Computed values

r²SCAN on r²SCAN+rVV10 geometries predicts that one Kr atom in amorphous SiO2 of low density (remark: not checked against measurements; the glass is a bond-switching model) has a median activation energy of permeability for 5 model cells (peak of the lowest-barrier path across the glass, gas-phase reference) of 0.36 eV and a 5-cell median of the bottleneck energy on the easiest diffusion path through the glass, relative to the most stable site of 0.48 eV.